optB88-vdW//rev-vdW-DF2 run on SiHSiH* on Mo(321) (remark: the same calculation in rev-vdW-DF2 missed its lab check) finished: formation energy (against SiH4(g) and H2(g)) = -3.14 eV
optB88-vdW//rev-vdW-DF2 run on CH3C adsorbed on Ru(10-15) (remark: the same calculation in rev-vdW-DF2 missed its lab check) finished: formation energy (against CH4(g) and H2(g)) = 1.05 eV